Calculated properties

When KCr₅S₈ (C2/m) is calculated with DFT (r2SCAN), the calculated least direct gap is 1.33 eV.
When Mg₃WN₄ (P2/c) is calculated with hybrid DFT (HSE06), the calculated least direct gap is 2.52 eV.
We ran hybrid DFT (HSE06) on Ag₂SrSiSe₄ (I4̄2m) and found that its calculated least direct gap is 1.78 eV, its density is 5.30 g/cm³ and its energy above competing phases is -20 meV/atom.
We ran DFT (PBE) on YCuTe₂ (P3m1) and found that its calculated least direct gap is 1.24 eV.